DFT results

* diffusion of the pair of substitutional Pd and a vacancy on Ni sites along the Σ3 (112)[1-10] symmetric tilt grain boundary in CsCl-type NiAl: RPBE (remark: not checked against measurements; a path might leave an antisite behind; a lower path may exist) Em along [11-1] 2.32 eV, lowest-direction migration energy relative to bulk -0.17 eV, migration barrier in the easiest direction minus the bulk's, plus the segregation energy -0.41 eV
* Al1 C1 V2 [P6₃/mmc], vacancy-assisted Zn migration, substitutional on the Al site, paired with V_Al: optB86b-vdW on r2SCAN geometries (remark: not checked against measurements; activation energies built on it missed their lab check) Em in the (001) plane 0.75 eV, highest transition-state energy among the impurity hops, referenced to the ground-state impurity–vacancy complex 0.66 eV
* Ru1 Si1 [Pm-3m], vacancy-assisted Ge migration, substitutional on the Si site, paired with V_Si: PBEsol on r2SCAN geometries (remark: not checked against measurements; activation energies built on it missed their lab check) 3D migration barrier 1.96 eV, highest transition-state energy among the impurity hops, referenced to the ground-state impurity–vacancy complex 1.89 eV
* Al3 Ru2 [I4/mmm], vacancy-assisted Mo migration, substitutional on the Al site, paired with V_Al: DFT-r2SCAN (remark: not checked against measurements; activation energies built on it missed their lab check) Em in the (001) plane 1.18 eV, Em (3D), upper bound 3.99 eV, highest transition-state energy among the impurity hops, referenced to the ground-state impurity–vacancy complex 1.18 eV
* Al1 Sc1 [Pm-3m], vacancy-assisted In migration, starting from In_Sc + V_Sc, lowest-energy pair with In moved to the Al site: RPBE on r2SCAN geometries (remark: not checked against measurements; the whole cell distorts, so it may depend on the cell's size; an upper bound; activation energies built on it missed their lab check) 3D migration barrier 1.38 eV, highest transition-state energy among the impurity hops, referenced to the ground-state impurity–vacancy complex 1.13 eV
* N3 Nb4 [I4/mmm], vacancy-assisted Mo migration, substitutional on the Nb site, paired with V_Nb: HSE06 on r2SCAN geometries (remark: not checked against measurements; a hybrid on so coarse a k-mesh is unreliable in a metal; activation energies built on it missed their lab check) Em in the (001) plane 3.82 eV
* O4 Si1 Zr1 [I4₁/amd], migration of the Be interstitial, path: the lowest for long-range travel along one line, charge +2: DFT-r2SCAN (remark: not checked against measurements) migration energy barrier 0.36 eV, migration volume (positive if pressure raises the barrier) 0.7 Å3, strain derivative of the migration barrier for biaxial strain in the (001) plane (tensile positive) -30 meV/%, lowest (signed) strain coefficient of the migration energy among orientations, under uniaxial tension along [100] -18 meV/%, max. dE_m/dε over orientations (uniaxial stress ∥ [100], tensile ε > 0) -11 meV/%
* C1 W2 [P-31m], migration of the Mn interstitial: PBEsol on r2SCAN geometries (remark: not checked against measurements; a lower path may be missing) Em in the (001) plane 1.04 eV, Em (3D), upper bound 1.19 eV, transition-state solution energy of Mn, highest saddle, vs. elemental bulk Mn 4.85 eV